Simulation summary

trigonal ordered W0.5Mo0.5N (P-3m1, No. 164), at 4 GPa by PET-OMAD-S (machine-learned potential) => average volume per atom 10 Å^3/atom